Calculated properties

crystal	space group	theory	remark	result
LaAlPAs	R3m	rev-vdW-DF2	doubtful	hole conductivity effective mass (directional harmonic mean) 0.290 m_e
Ag2TeI4	I4/m	r2SCAN	doubtful	hole conductivity effective mass (directional harmonic mean) 1.418 m_e
Rb3AuBr2	Immm, no. 71	r2SCAN	-	hole conductivity effective mass (directional harmonic mean) 2.063 m_e
K2Cd2SnTe4	C2/m, no. 12	LDA	doubtful	hole conductivity effective mass (directional harmonic mean) 0.494 m_e
Na3InCl6	R-3, no. 148	r²SCAN+D3(BJ)-ATM	doubtful	hole conductivity effective mass (directional harmonic mean) 4.456 m_e
KLiMgTe2	P3m1	WC	-	hole conductivity effective mass (directional harmonic mean) 0.622 m_e
NaO2Cl	Cmcm	r²SCAN+D4	-	hole conductivity effective mass (directional harmonic mean) 2.074 m_e
CsRb2BiF6	R3, no. 146	HSE06	doubtful	hole conductivity effective mass (directional harmonic mean) 3.943 m_e
MgCdHgS3	Cm, no. 8	LDA	-	hole conductivity effective mass (directional harmonic mean) 0.289 m_e
K2PbSnBi2	P3m1	TASK	-	hole conductivity effective mass (directional harmonic mean) 0.304 m_e
KLaSi2O6	Fm-3m, no. 225	BEEF-vdW	doubtful	hole conductivity effective mass (directional harmonic mean) 1.057 m_e
Au4H4SeS3	Cm, no. 8	rVV10	-	hole conductivity effective mass (directional harmonic mean) 0.389 m_e; GH 5.25 GPa; isotropic Young's modulus in the Voigt–Reuss–Hill (VRH) scheme 14.64 GPa; highest Γ-point phonon frequency of the simulation cell 2417 1/cm; VRH Poisson's ratio 0.394